Simulation summary

- one N2 molecule on free-standing monolayer h-BN with a ten-atom hole (two fused rings) whose 8 rim atoms each carry one H, the relaxed defect's two sides differ, and one is called the upper: rev-vdW-DF2 on r2SCAN+rVV10 geometries (remark: r2SCAN+rVV10 missed its lab check on the few such cases measured) adsorption energy (in its physisorption well on the upper side, negative if bound) -0.110 eV, adsorption energy (in its physisorption well on the way out below, negative if bound) -0.130 eV
- bare Ru(0001), N atom (bonded to 2 C and Hf, and to Ru of the surface; one of 3 alike) of intact adsorbed Hf(NEtMe)4, coverage 0.63 per nm²: RPBE ΔSCF on r2SCAN+rVV10 geometries (remark: not checked against measurements) core-level N 1s binding-energy shift (relative to N bonded to 2 C and Hf in gaseous Hf(NEtMe)4, after adding the adsorbate-free surface's work function) 0.79 eV
- amorphous indium-zinc oxide (1:1 In:Zn), In atom (bonded to 5 O and 1 H; to 6 O without the defect; 1.97 Å from the defect) at an O vacancy holding one H (charge +1; as H on metal; the missing O was bonded to 1 In and 3 Zn; nearest metals Zn at 1.7 Å, In at 2.2 Å, Zn at 2.4 Å, Zn at 2.5 Å and In at 3.3 Å): HSE06 on r2SCAN geometries (remark: such values missed their lab check, which had only other elements; a learned potential made the glass) ¹¹⁵In quadrupole coupling C_Q (eQV_zz/h) -66 MHz
- GaN (P63mc) with Mg on 2.08% of the Ga sites (9.2×10²⁰ cm⁻³), periodic array of neutral dopants, at the undoped r2SCAN lattice, no spin-orbit coupling: HSE06 on r2SCAN geometries (remark: this method missed its lab check) theoretical shift in band-gap energy when the undoped host is given as many holes, balanced by a uniform negative background charge -0.029 eV, optical gap widening in a charged cell of the undoped host with as many holes and a uniform negative background 0.226 eV, optical effective mass for the same hole doping modelled by a uniform neutralising background instead of dopants 1.30 mₑ, unscreened plasmon energy of the undoped host at matched hole density in a homogeneous neutralizing background 0.985 eV
- reaction in which HO2⁻ in water oxidizes the silicon–silicon bond of the Si model cluster Si(SiH3)F2-SiH3, 3 more waters included explicitly, 1 mol dm⁻³ etchant, oxidation proceeds stepwise: ωB97M-V/C-PCM//B3LYP-D4 (remark: this method missed its lab check) Gibbs energy of the fourth transition state relative to the separated reactants (Si-O forms, Si-Si breaks, O-O breaks and H transfer, 25 °C) -25.2 kJ/mol, ΔG of the product complex vs. separated reactants (25 °C) -604.1 kJ mol⁻¹
- gas-phase reaction HfCl4 + HOSiH2OSiH2OH → Hf(OSiH2OSiH2OH)Cl3 + HCl, second reactant: a molecular model of a pair of neighbouring silanols; surface modeled: silica: transition-state theory with Eckart tunneling on r2SCAN-D4//ωB97X-D3(BJ) (remark: not checked against measurements; a proton relay through the neighboring OH wasn't searched, and can be far lower; another of the model's groups binds in the highest saddle, which may lie too low; overstated, as the saddle lies below the reactants) log10 k at 100 °C (high-pressure limit, k in cm³ molecule⁻¹ s⁻¹) -9.6, log10 k at 200 °C (high-pressure limit, k in cm³ molecule⁻¹ s⁻¹) -9.8, log10 k at 300 °C (high-pressure limit, k in cm³ molecule⁻¹ s⁻¹) -10.6, log10 k at 400 °C (high-pressure limit, k in cm³ molecule⁻¹ s⁻¹) -11.4
- gas-phase dissociative ionization e⁻ + Zr(NEtMe) → Zr + NEtMe⁺ (rearranged) + 2 e⁻: CCSD(T)//ωB97X-D3(BJ) (remark: not checked against measurements; a ground state's spin is unsure; an atom's spin-orbit lowering may be too small) thermochemical threshold at 0 K 8.83 eV
- rutile TiO2/SnO2 (001) superlattice, P21/c phase, 2/1 cation-layer periodicity, no external stress, ideal rutile frame with a ≤ b: PBEsol on r2SCAN+rVV10 geometries (remark: not checked against measurements; the rutile cell can't hold a distortion that may lower it) mean Ti Born charge Z* parallel to a 5.97 e, mean Ti BEC along b 6.06 e, average c-axis Born charge of titanium 7.00 e, mean Sn Born charge Z* parallel to a 4.62 e, mean Sn BEC along b 4.64 e, average c-axis Born charge of tin 5.07 e
- gaseous Ge(allyl)Me3, name: (allyl)trimethylgermane: ωB97M-V//ωB97X-D3(BJ) (remark: not checked against measurements) vertical ionization energy 8.72 eV, adiabatic IE 7.95 eV
- BuNH2 adsorbed on bare TiN(100), coverage 0.86 per nm², intact: vdW-DF2 shortest N-Ti bond length between adsorbate and surface 2.38 angstrom
- antiparallel bilayer of ZrSe2 on GaSe midway between AbbA BaC and AbbA CbA stacking, bottom-up stacking notation, uppercase anions, strained into a commensurate 1×1 cell: optB86b-vdW (remark: not checked against measurements; sensitive to the choice of valence shells) total energy relative to the AbbA BaC-stacked bilayer 4.39 meV per unit cell, interlayer spacing d (between the facing atomic planes) 3.219 angstrom
- low-density amorphous InGaZnO4 (5.24 g/cm³), O atom (bonded to 2 In and 1 Zn at 1.95 to 2.07 Å), defect-free quenched configuration #6: LAK on r2SCAN geometries (remark: such values missed their lab check; a learned potential made the glass) ¹⁷O quadrupole coupling constant (C_Q) 3.91 MHz